Simulation summary

| crystal | symmetry | method | bare conduction-electron plasma energy E$_p$ [eV] | smallest eigenvalue of the unscreened plasma frequency tensor [eV] | lowest plasmon energy ħω_pl [eV] | opaque-surface solar absorptance α$_{sol}$ [%] | T$_{lum}$ (film thickness 10 nm) [%] | hyperbolic bandwidth [eV] |
|---|---|---|---|---|---|---|---|---|
| HfNb2Sb | Cmcm | r²SCAN | 3.41 | 2.50 | 19.21 | 43 | 23 | 0.00 |